Within DFT (r2SCAN), ZrTiNb3 (Cmcm, no. 63) is found to have a 4d orbital population per Zr atom (occupied states) of 3.1, an occupied Zr 4d band centre relative to EF of -1.57 eV, a 3d orbital population per Ti atom (occupied states) of 2.8, an occupied Ti 3d band centre relative to EF of -1.23 eV, a 4d orbital population per Nb atom (occupied states) of 4.3 and an occupied Nb 4d band centre relative to EF of -1.55 eV.
Fr2RbYbF6 (Fm-3m, no. 225) was studied in DFT (r2SCAN), where its 2p orbital population per F atom (occupied states) equals 5.7 and its occupied F 2p band center relative to the valence band maximum equals -2.90 eV.
leningradite PbCu3V2O8Cl2 was studied in r²SCAN+U, where its 6s orbital population per Pb atom (occupied states) equals 1.9, its occupied Pb 6s band center relative to the valence band maximum equals -5.42 eV, its 6p orbital population per Pb atom (occupied states) equals 0.9, its occupied Pb 6p band center relative to the valence band maximum equals -2.79 eV, its 3d orbital population per Cu atom (occupied states) equals 9.1 and its occupied Cu 3d band center relative to the valence band maximum equals -3.59 eV.
ordered PbI0.75Br1.25 (P3m1, no. 156) was studied in r²SCAN+rVV10, where its 6s orbital population per Pb atom (occupied states) equals 2.0, its occupied Pb 6s band center relative to the valence band maximum equals -6.60 eV, its 6p orbital population per Pb atom (occupied states) equals 1.5, its 5p orbital population per I atom (occupied states) equals 5.2, its occupied I 5p band center relative to the valence band maximum equals -1.23 eV and its 4p orbital population per Br atom (occupied states) equals 5.4.
Ti4C2BiAs (P-6m2, no. 187) was studied in DFT (r2SCAN), where its 3d orbital population per Ti atom (occupied states) equals 2.9, its occupied Ti 3d band centre relative to EF equals -2.52 eV, its 2p orbital population per C atom (occupied states) equals 3.4, its occupied C 2p band centre relative to EF equals -3.49 eV, its 6s orbital population per Bi atom (occupied states) equals 1.7 and its occupied Bi 6s band centre relative to EF equals -11.88 eV.
Within DFT (r2SCAN), KBOF2 (P21/c, no. 14) is found to have a 2p orbital population per F atom (occupied states) of 5.6 and an occupied F 2p band center relative to the valence band maximum of -3.35 eV.
Cs2HgB9Se9 (P-1, no. 2) was studied in DFT (r2SCAN), where its 5p orbital population per Cs atom (occupied states) equals 6.0, its occupied Cs 5p band center relative to the valence band maximum equals -7.93 eV, its 5d orbital population per Hg atom (occupied states) equals 9.9, its occupied Hg 5d band center relative to the valence band maximum equals -6.23 eV, its 2p orbital population per B atom (occupied states) equals 2.3 and its 4p orbital population per Se atom (occupied states) equals 4.4.
Within r²SCAN+rVV10, LaScAs (P4/nmm, no. 129) is found to have a 5d orbital population per La atom (occupied states) of 2.2, an occupied La 5d band centre relative to EF of -1.98 eV, a 4f orbital population per La atom (occupied states) of 0.1, an occupied La 4f band centre relative to EF of -1.71 eV, a 3d orbital population per Sc atom (occupied states) of 1.9 and an occupied Sc 3d band centre relative to EF of -1.46 eV.
V2O3F3 (P1, no. 1) was studied in r²SCAN+U, where its 3d orbital population per V atom (occupied states) equals 2.8, its occupied V 3d band center relative to the valence band maximum equals -4.17 eV, its 2p orbital population per O atom (occupied states) equals 4.6, its occupied O 2p band center relative to the valence band maximum equals -3.50 eV, its 2p orbital population per F atom (occupied states) equals 5.6 and its occupied F 2p band center relative to the valence band maximum equals -4.92 eV.
C14H28MnN2O12S2 (P-1, no. 2) was studied in r²SCAN+rVV10, where its 2p orbital population per C atom (occupied states) equals 2.9, its occupied C 2p band center relative to the valence band maximum equals -5.27 eV, its 2p orbital population per O atom (occupied states) equals 5.0, its occupied O 2p band center relative to the valence band maximum equals -4.93 eV, its 3p orbital population per S atom (occupied states) equals 1.2 and its occupied S 3p band center relative to the valence band maximum equals -7.77 eV.
Within r²SCAN+rVV10, Cs3La2DySe6 (C2/m, no. 12) is found to have a 5p orbital population per Cs atom (occupied states) of 6.0, an occupied Cs 5p band center relative to the valence band maximum of -7.98 eV, a 5d orbital population per La atom (occupied states) of 1.7, a 4f orbital population per La atom (occupied states) of 0.2, an occupied La 4f band center relative to the valence band maximum of -0.64 eV and a 5d orbital population per Dy atom (occupied states) of 1.8.
Within r²SCAN+rVV10, C13H14ClN5 (P-1, no. 2) is found to have a 2p orbital population per C atom (occupied states) of 2.7, an occupied C 2p band center relative to the valence band maximum of -5.77 eV, a 1s orbital population per H atom (occupied states) of 0.7, an occupied H 1s band center relative to the valence band maximum of -6.17 eV, a 2p orbital population per N atom (occupied states) of 3.3 and an occupied N 2p band center relative to the valence band maximum of -4.48 eV.